r2SCAN+rVV10 run on Ba15FeP48 (space group P1) finished: bulk modulus B_0 = 45 GPa
r²SCAN run on Cd₂Sn₂As₃P (space group C2) finished: shear modulus of elasticity = 27 GPa, modulus of elasticity = 70 GPa
r²SCAN run on Sr₂RuNbO₆ (space group P4/mbm) (remark: the magnetic order is undecided) finished: largest local moment = 0.70 Bohr magnetons, μ_0M = 0.11 T, abs((N_↑ − N_↓)/(N_↑ + N_↓)) at E_F = 83 %, energy gain of the FM state over the most stable alternative spin configuration = 0.0 meV per magnetic atom
r²SCAN run on Co₉Si₄B₂ (space group I4̄2m), Br interstitial (remark: with the framework broken) finished: E_b of one added Br atom = -5.24 eV
r2SCAN+rVV10 run on CaSb₂Te₄ (space group R3̄m) finished: theoretical density = 5.72 g/cm3, signed distance to the hull of all other phases (positive above) = 39 meV per atom, E_coh = 3.15 eV/atom
G0W0@r2SCAN (with r2SCAN's spin-orbit coupling added) run on BaCdS2 (space group Pnma) finished: theoretical minimum direct band gap (G0W0+SOC) = 3.17 eV, theoretical offset of the smallest direct gap above the band gap in G0W0 with SOC = 0.00 eV
r2SCAN+U run on Gd₂Ni₂O₅ (space group Ima2) finished: formation enthalpy = -2.5 eV/atom
r²SCAN run on Ho₃P₂Se (space group P3̄m1) finished: formation enthalpy = -2.0 eV/atom
r²SCAN run on Ag4TeSe5 (space group P1), (1-10) surface finished: surface energy = 0.2 J/m²
r²SCAN run on KInTe₂(211) surface (space group I4/mcm) finished: surface energy = 0.3 J/m²
HSE06 run on Mg₂CdWO₆ (space group P1̄) finished: volume per atom = 12 Å³ per atom
r²SCAN run on Ag₂BeGeSe₄ (space group I4̄) finished: magnetic moment per atom = 0.0 Bohr magnetons per atom
r2SCAN+rVV10 run on KCuIn₂Se₄(131) surface (space group Cmcm) (remark: perhaps lowered by a distortion) finished: surface energy = 0.4 J/m²
r2SCAN+rVV10 run on Ga2GeS (space group I-42d) finished: theoretical density = 4.65 g/cm3, signed distance to the hull of all other phases (positive above) = 15 meV per atom, E_coh = 3.67 eV/atom
r²SCAN run on Sr4Ca11TiO16 (space group I4/mmm), (103) surface (remark: may be polar) finished: surface energy = 0.8 J/m²
r²SCAN run on BST50 (BaSrTi₂O₆) (space group P4/mmm), neutral O vacancy, at the O-rich extreme finished: defect formation energy = 4.7 eV
HSE06 run on PtSi₇O₁₆ (space group C2) finished: theoretical band gap E_g = 2.1 eV
r²SCAN run on Y2ScGa3O9 (space group P63cm), (21-30) surface finished: surface energy = 1.1 J/m²
r²SCAN run on Hg3TeS2 (space group Cc) finished: volume per atom = 29 Å³ per atom
r²SCAN run on Ba₃Au₂ (space group R3̄), neutral Au vacancy finished: change in total supercell magnetisation on introducing a vacancy = -1.11 Bohr magnetons
r2SCAN+rVV10 run on GaAl4Sb5 (space group R3m) finished: bulk modulus B_0 = 57 GPa
r2SCAN+rVV10 run on AlGeTe₃ (space group R3̄) finished: magnetic moment per atom = 0.0 Bohr magnetons per atom
the study of adsorption in HSE06 (starting from r2SCAN's structures) run on YPd₂Zn₉(110) surface (space group I4₁/amd) finished: ΔE_ads(OH) at the HSE06 level = -1.26 eV, E_ad of Cl using HSE06 = -1.96 eV, ΔE_ads(Cl) − ΔE_ads(OH) (HSE06) = -0.699 eV
DD-RSH-CAM with spin-orbit coupling run on AgHgS (space group C2/m) finished: theoretical band gap E_g = 2.3 eV